1. AlAs [F-43m], interstitial Zn at the As core of the 90° Shockley partial, Burgers vector 1/6⟨112⟩, line along ⟨110⟩, glide plane (111), core structure: glide set, with the double-period reconstruction, one defect per 16.1 Å of line: HSE06 on r²SCAN geometries (remark: the same calculation in r2SCAN missed its lab check in Si; the core shifts or is rebuilt, so it depends on the defects' spacing; includes the potential of a charged line, which depends on the cell) binding energy to the dislocation (positive if they attract, Fermi level at mid-gap, charge -2 at the core and +2 in the bulk) 1.87 eV
2. titanium (Ti) [P63/mmc, no. 194], freestanding 0.45 nm (10-11) film, 4 atomic layers, both faces Ti-terminated and cut 0.37 Å above the next layer: PBEsol on rescaled r²SCAN geometries largest atomic magnetic moment 0.51 μB, lowest atomic magnetic moment (negative if opposed to the largest) -0.51 μB, net sum of the atomic magnetic moments (per 4-atom cell) 0.00 μB
3. bare SnO2(110) in the rutile structure, ordered monolayer of the thiol C6H5F9S (R-SH → RS* + H*, R = 1H,1H,2H,2H-perfluorohexyl, H* on a surface anion): optB88-vdW on rev-vdW-DF2 geometries (remark: this kind of calculation missed its lab check; sensitive to the slab's thickness) packing density with the lowest energy per molecule (out of 1.86, 2.33 and 3.11) 1.86 molecules/nm²
4. ferroelectric LiNbO3 [R3c], Cd on Nb's site: DD-RSH-CAM (remark: a charge may not be stable) emission width at 300 K (electron capture at charge -2) 0.84 eV